Calculated properties

* single N-for-O substitution in a low-density model of amorphous InGaZnO<sub>4</sub> at 5.53 g/cm³, O site with Ga–O = 1.83 Å, Zn–O = 1.98, 2.49 Å and In–O = 2.16 Å before defect formation: HISS (remark: a learned potential made the glass; not checked against measurements, and a related check on crystals missed; a single hole may be bound too weakly; one site in one model) transition level below conduction band (+1/0) 2.04 eV, transition level below conduction band (0/-1) 0.84 eV, transition level above valence band (+1/0) 1.40 eV, transition level above valence band (0/-1) 2.61 eV